DFT results

Within vdW-DF, MnAuNiIn (F4̄3m) (+1.12% shear strain between [110] and [001]) is found to have an average DOS within approximately ±0.2 eV of the Fermi level of 0.570 states/eV per atom, an average vF of 5.742 10⁵ m/s, a spin polarisation in the vicinity of the Fermi level of -31.27 % and a maximum site-projected spin moment of 3.694 μB.
Within WC, antiperovskite NiFe₃N is found to have an average DOS within approximately ±0.2 eV of the Fermi level of 1.000 states/eV per atom, a spin polarisation in the vicinity of the Fermi level of -53.89 % and a maximum site-projected spin moment of 2.160 μB.
Sr2RuSnO6 (C2/m) was studied in DFT-LDA, where its average DOS within approximately ±0.2 eV of the Fermi level equals 0.486 states/eV per atom, its spin polarisation in the vicinity of the Fermi level equals -95.00 % and its maximum site-projected spin moment equals 1.306 μB.
Ru₃HgC (Pm3̄m) was studied in GGA-PBEsol, where its average DOS within approximately ±0.2 eV of the Fermi level equals 1.357 states/eV per atom.
Within GGA-PBEsol, YPt₂ (Fd3̄m) is found to have an average DOS within approximately ±0.2 eV of the Fermi level of 0.562 states/eV per atom, a G_VRH of 87.66 GPa, an isotropic Young's modulus in the Voigt–Reuss–Hill (VRH) scheme of 227.1 GPa, a stiffness matrix element C11 of 272.5 GPa, a stiffness matrix element C12 of 141.1 GPa and a stiffness matrix element C44 of 106.3 GPa.
Within GGA-PBEsol, IrO2 (P42/mnm) (at 2 GPa) is found to have an average DOS within approximately ±0.2 eV of the Fermi level of 0.471 states/eV per atom, a direction-averaged Drude plasma frequency of 3.950 eV, a bare in-plane plasma frequency ωp,ab of 4.254 eV, an ωp ∥ c of 3.257 eV, an orientation-averaged ρλ product of 11.79 10⁻¹⁶ Ω m² and a basal-plane ρλ of 10.57 10⁻¹⁶ Ω m².
niobium disulfide (R3m) (at 8 GPa) was studied in GGA-PBEsol, where its average DOS within approximately ±0.2 eV of the Fermi level equals 0.790 states/eV per atom and its average vF equals 2.843 10⁵ m/s.
ZrMoP₂ (Imm2) (+1.5% uniaxial strain along [001], other dimensions held) was studied in GGA-PBEsol, where its average DOS within approximately ±0.2 eV of the Fermi level equals 0.295 states/eV per atom, its energy difference ΔE with respect to the unstrained lattice equals 2.659 meV/atom and its uniaxial stress σ (positive in tension) equals 3.767 GPa.
Within LAK, TaNb₂P₃ (P3̄m1) is found to have an average DOS within approximately ±0.2 eV of the Fermi level of 0.677 states/eV per atom.
Within GGA-PBE, HgMgSeTe (P4/mmm) is found to have an average DOS within approximately ±0.2 eV of the Fermi level of 0.282 states/eV per atom and an average vF of 7.065 10⁵ m/s.
Within LDA (VWN), RuFe (Cmmm) (at 16 GPa) is found to have an average DOS within approximately ±0.2 eV of the Fermi level of 1.336 states/eV per atom, an average vF of 3.788 10⁵ m/s, a spin polarisation in the vicinity of the Fermi level of -10.02 % and a maximum site-projected spin moment of 2.401 μB.
Within optB88-vdW, VSiC₂ (P3m1) (remark: doubtful) is found to have an average DOS within approximately ±0.2 eV of the Fermi level of 0.253 states/eV per atom.